{"formula": "Zn_Ti defect at a depth of 4.6 Å in Si/Ti-terminated C54-TiSi2(131)", "case": "axes a < b < c", "xc": "r2SCAN+rVV10 on rescaled rev-vdW-DF2 geometries", "remark": "the same calculation in rev-vdW-DF2 missed its lab check on pure metals", "Zn-for-Ti substitution energy vs. solid zinc and titanium [eV]": 3.31}
{"formula": "one Nb atom filling a single Ni vacancy 1.6 Å beneath the Ni/Si-terminated (010) facet of NiSi", "case": "axes b < a < c", "xc": "BEEF-vdW on rescaled rev-vdW-DF2 geometries", "remark": "the same calculation in rev-vdW-DF2 missed its lab check on pure metals; metastable, as a structure with a displaced host atom lies lower", "Nb-for-Ni substitutional energy E_subst (reference states: pure solid Nb, pure ferromagnetic solid Ni) [eV]": 0.74, "E_segr from a like site at 5.0 Å depth to this site (negative if exothermic) [eV]": -1.11}
{"formula": "Ge substituting for one Si atom in the top layer of Si/Ti-terminated Ti5Si3(0001)", "xc": "rev-vdW-DF2", "remark": "this method missed its lab check on pure metals", "Ge-for-Si substitution energy vs. solid germanium and silicon [eV]": -0.23}
{"formula": "Si in place of one N atom in the top plane of the TiN(100) surface", "case": "Si relaxes off the site", "xc": "RPBE on rescaled rev-vdW-DF2 geometries", "remark": "the same calculation in rev-vdW-DF2 missed its lab check on pure metals", "substitution energy E_sub, Si on N site, μ_Si = μ(bulk Si), μ_N = μ(NH3, gas) − 3/2 μ(H2) [eV]": 1.22}